DFT results

C on Si's site near the interface of SiO2 on the polar faces of 4H-SiC (3.2 Å into the 4H-SiC from interface 1, the Si face, (0001), of 4H-SiC against SiO2) was studied in TASK (remark: one site in one model; the same calculation in HSE06 missed its lab check), where its transition level above valence band of 4H-SiC (0/-1) equals 2.87 eV.